Simulation summary

wurtzite GaN co-doped with Be (16.7% of cation sites) and Ge (16.7% of cation sites), stress-free, one Ga₃₂Be₈Ge₈N₄₈ SQS, most favourable unconstrained ferroelectric reversal path identified in a cell of 48 f.u. by DFT (r2SCAN) (remark: not checked against measurements) -> barrier height for polarization switching 97.5 meV per formula unit